Simulation summary

An O atom (bonded to 1 Ga and 3 Zn; 3.25 Å from the defect) at an O vacancy (charge 0; the missing O was bonded to 2 Ga and 2 Zn; nearest metals Ga at 1.5 Å, Zn at 1.6 Å, Zn at 2.3 Å, Ga at 2.7 Å and Ga at 3.5 Å) in a-InGaZnO (In:Ga:Zn = 1:3:6) was studied in r²SCAN (remark: not checked against measurements; a learned potential made the glass; with the core hole its sign may differ), where its initial-state O 1s binding-energy shift (relative to its element's mean in the defect-free film) equals 0.06 eV and its initial-state O 1s binding-energy shift (relative to the same atom without the defect) equals -0.04 eV.
Within r²SCAN, an O atom (bonded to 4 Zn; 3.10 Å from the defect) at an O vacancy (charge 0; the missing O was bonded to 4 Zn; nearest metals Zn at 1.6 Å, Zn at 1.7 Å, Zn at 1.8 Å, Zn at 2.5 Å and In at 3.0 Å) in amorphous In-Zn oxide (In:Zn = 1:5) (remark: not checked against measurements; a learned potential made the glass; it may ionize in a larger cell; with the core hole its sign may differ) is found to have an initial-state O 1s binding-energy shift (relative to its element's mean in the defect-free film) of 0.22 eV and an initial-state O 1s binding-energy shift (relative to the same atom without the defect) of -0.06 eV.
Within r²SCAN, an O atom (bonded to 3 Zn; 3.62 Å from the defect) at an O vacancy (charge 0; the missing O was bonded to 4 Zn; nearest metals Zn at 1.5 Å, Zn at 1.7 Å, Zn at 2.4 Å, Zn at 2.9 Å and Zn at 3.0 Å) in amorphous Ga-Zn-O with Ga:Zn = 1:5 (remark: not checked against measurements; a learned potential made the glass; includes a lasting rearrangement of the glass; with the core hole its sign may differ) is found to have an initial-state O 1s binding-energy shift (relative to its element's mean in the defect-free film) of -0.22 eV and an initial-state O 1s binding-energy shift (relative to the same atom without the defect) of 0.08 eV.
Within r²SCAN, an O atom (bonded to 1 In and 3 Zn; 2.79 Å from the defect) at interstitial H (charge -1; as H on metal; nearest metals Zn at 1.7 Å, Zn at 1.9 Å, Zn at 2.5 Å, Zn at 2.8 Å and Zn at 3.1 Å) in a-InGaZnO (In:Ga:Zn = 2:1:3) (remark: not checked against measurements; a learned potential made the glass; usually not the lowest form at this charge; includes a lasting rearrangement of the glass; without the cell's charged background, about 0.2 eV higher per unit of positive charge; with the core hole its sign may differ) is found to have an initial-state O 1s binding-energy shift (relative to its element's mean in the defect-free film) of 0.02 eV and an initial-state O 1s binding-energy shift (relative to the same atom without the defect) of -0.48 eV.
An O atom (bonded to 2 In and 1 Ga; 3.06 Å from the defect) at an O vacancy (charge +2; the missing O was bonded to 3 Ga; nearest metals Ga at 1.9 Å, Ga at 1.9 Å, Ga at 2.0 Å, Ga at 3.5 Å and Ga at 3.6 Å) in amorphous In-Ga-O with In:Ga = 1:5 was studied in r²SCAN (remark: not checked against measurements; a learned potential made the glass; without the cell's charged background, about 0.2 eV higher per unit of positive charge; with the core hole its sign may differ), where its initial-state O 1s binding-energy shift (relative to its element's mean in the defect-free film) equals -0.32 eV and its initial-state O 1s binding-energy shift (relative to the same atom without the defect) equals 0.11 eV.
An O atom (bonded to 2 In, 1 Ga and 1 Zn; to 1 In, 1 Ga and 1 Zn without the defect; 3.81 Å from the defect) at an O vacancy holding one H (charge -1; as H on metal; the missing O was bonded to 1 In, 1 Ga and 1 Zn; nearest metals Zn at 2.2 Å, Ga at 2.2 Å, In at 2.5 Å, Ga at 2.8 Å and Zn at 3.1 Å) in a-InGaZnO (In:Ga:Zn = 1:4:1) was studied in r²SCAN (remark: not checked against measurements; a learned potential made the glass; it may ionize in a larger cell; metals trap two of the electrons, and in HSE06 such forms are almost never as stable as charge +1; without the cell's charged background, about 0.2 eV higher per unit of positive charge; with the core hole its sign may differ), where its initial-state O 1s binding-energy shift (relative to its element's mean in the defect-free film) equals -0.28 eV and its initial-state O 1s binding-energy shift (relative to the same atom without the defect) equals -0.27 eV.
An O atom (bonded to 3 In and 1 Zn; 3.24 Å from the defect) at an O vacancy holding two H (charge +2; as one H on metal and a hydroxyl; the missing O was bonded to 3 In; nearest metals In at 2.0 Å, In at 2.3 Å, In at 2.7 Å, Zn at 2.8 Å and In at 3.5 Å) in amorphous In-Zn oxide (In:Zn = 5:1) was studied in r²SCAN (remark: not checked against measurements; a learned potential made the glass; without the cell's charged background, about 0.2 eV higher per unit of positive charge; with the core hole its sign may differ), where its initial-state O 1s binding-energy shift (relative to its element's mean in the defect-free film) equals 0.54 eV and its initial-state O 1s binding-energy shift (relative to the same atom without the defect) equals 0.19 eV.
An O atom (bonded to 3 In and 1 Ga; 3.21 Å from the defect) at an O vacancy holding one H (charge -1; as H on metal; the missing O was bonded to 4 In; nearest metals In at 2.0 Å, In at 2.1 Å, In at 2.3 Å, In at 2.4 Å and In at 3.8 Å) in amorphous In-Ga oxide (In:Ga = 1:1) was studied in r²SCAN (remark: not checked against measurements; a learned potential made the glass; it may ionize in a larger cell; metals trap two of the electrons, and in HSE06 such forms are almost never as stable as charge +1; without the cell's charged background, about 0.2 eV higher per unit of positive charge; with the core hole its sign may differ), where its initial-state O 1s binding-energy shift (relative to its element's mean in the defect-free film) equals -0.13 eV and its initial-state O 1s binding-energy shift (relative to the same atom without the defect) equals 0.03 eV.
Within r²SCAN, an O atom (neighbours Ga at 1.86 Å (which has 5 O), Ga at 1.88 Å (5 O), Zn at 2.10 Å (4 O), In at 2.14 Å (6 O)) in a-InGaZnO (In:Ga:Zn = 2:1:1) (quenched, defect-free, sample ID 8) (remark: not checked against measurements; a learned potential made the glass) is found to have an initial-state O 1s binding-energy shift (relative to its element's mean in the defect-free film) of 0.61 eV.
An O atom (bonded to 2 In and 1 Ga; 3.01 Å from the defect) at an O vacancy holding two H (charge 0; as two H on metals; the missing O was bonded to 1 In and 2 Zn; nearest metals Zn at 2.0 Å, In at 2.0 Å, Zn at 2.3 Å, In at 3.2 Å and Ga at 3.5 Å) in a-InGaZnO (In:Ga:Zn = 3:1:2) was studied in r²SCAN (remark: not checked against measurements; a learned potential made the glass; with the core hole its sign may differ), where its initial-state O 1s binding-energy shift (relative to its element's mean in the defect-free film) equals 0.11 eV and its initial-state O 1s binding-energy shift (relative to the same atom without the defect) equals 0.01 eV.
An O atom (bonded to 2 In and 1 Ga; 2.58 Å from the defect) at an O vacancy with one H 2.0 Å away (charge -1; as H on metal; the missing O was bonded to 1 In and 2 Ga; the metals nearest to the vacant site are In at 1.5 Å, Ga at 2.0 Å, Ga at 2.6 Å, Zn at 3.3 Å and Ga at 3.4 Å) in a-InGaZnO (In:Ga:Zn = 2:3:1) was studied in r²SCAN (remark: not checked against measurements; a learned potential made the glass; it may ionize in a larger cell; metals trap two of the electrons, and in HSE06 such forms are almost never as stable as charge +1; without the cell's charged background, about 0.2 eV higher per unit of positive charge; with the core hole its sign may differ), where its initial-state O 1s binding-energy shift (relative to its element's mean in the defect-free film) equals -0.47 eV and its initial-state O 1s binding-energy shift (relative to the same atom without the defect) equals 0.20 eV.
Within r²SCAN, an O atom (bonded to 1 In and 2 Ga; 3.45 Å from the defect) at an O vacancy (charge 0; the missing O was bonded to 1 In and 2 Ga; nearest metals In at 1.6 Å, Ga at 1.7 Å, Ga at 2.4 Å, Ga at 3.2 Å and Ga at 3.7 Å) in amorphous In-Ga-O with In:Ga = 1:2 (remark: not checked against measurements; a learned potential made the glass; with the core hole its sign may differ) is found to have an initial-state O 1s binding-energy shift (relative to its element's mean in the defect-free film) of 0.34 eV and an initial-state O 1s binding-energy shift (relative to the same atom without the defect) of -0.13 eV.
Within r²SCAN, an O atom (bonded to 4 In; 3.15 Å from the defect) at interstitial H (charge -1; as H on metal; nearest metals Zn at 1.8 Å, In at 1.9 Å, Zn at 2.3 Å, Zn at 2.9 Å and In at 3.5 Å) in amorphous In-Zn-O with In:Zn = 2:1 (remark: not checked against measurements; a learned potential made the glass; usually not the lowest form at this charge; without the cell's charged background, about 0.2 eV higher per unit of positive charge; with the core hole its sign may differ) is found to have an initial-state O 1s binding-energy shift (relative to its element's mean in the defect-free film) of 0.01 eV and an initial-state O 1s binding-energy shift (relative to the same atom without the defect) of 0.13 eV.
Within r²SCAN, an O atom (bonded to 1 Ga and 2 Zn; to 1 Ga and 3 Zn without the defect; 3.93 Å from the defect) at interstitial H (charge -1; as a hydroxyl; nearest metals Ga at 2.4 Å, Ga at 2.5 Å, Zn at 2.8 Å, Ga at 2.8 Å and Zn at 3.3 Å) in amorphous Ga-Zn-O with Ga:Zn = 1:2 (remark: not checked against measurements; a learned potential made the glass; it may ionize in a larger cell; metals trap two of the electrons, and in HSE06 such forms are almost never as stable as charge +1; includes a lasting rearrangement of the glass; without the cell's charged background, about 0.2 eV higher per unit of positive charge; with the core hole its sign may differ) is found to have an initial-state O 1s binding-energy shift (relative to its element's mean in the defect-free film) of -0.33 eV and an initial-state O 1s binding-energy shift (relative to the same atom without the defect) of -0.12 eV.
Within r²SCAN, an O atom (bonded to 3 In; 3.93 Å from the defect) at an O vacancy (charge 0; the missing O was bonded to 4 In; nearest metals In at 1.8 Å, In at 2.0 Å, In at 2.4 Å, In at 2.7 Å and In at 3.9 Å) in a-InGaZnO (In:Ga:Zn = 10:1:1) (remark: not checked against measurements; a learned potential made the glass; with the core hole its sign may differ) is found to have an initial-state O 1s binding-energy shift (relative to its element's mean in the defect-free film) of -0.40 eV and an initial-state O 1s binding-energy shift (relative to the same atom without the defect) of -0.20 eV.
Within r²SCAN, an O atom (neighbours Zn at 1.96 Å (which has 4 O), Zn at 1.99 Å (3 O), In at 2.11 Å (5 O), In at 2.46 Å (6 O); 3.05 Å from the defect) at interstitial H (charge -1; as H on metal; nearest metals Zn at 1.6 Å, Zn at 1.7 Å, Ga at 3.0 Å, Ga at 3.1 Å and Zn at 3.6 Å) in amorphous In-Ga-Zn oxide (In:Ga:Zn = 1:1:4) (remark: not checked against measurements; a learned potential made the glass; usually not the lowest form at this charge; without the cell's charged background, about 0.2 eV higher per unit of positive charge; with the core hole its sign may differ) is found to have an initial-state O 1s binding-energy shift (relative to its element's mean in the defect-free film) of -0.07 eV and an initial-state O 1s binding-energy shift (relative to the same atom without the defect) of 0.27 eV.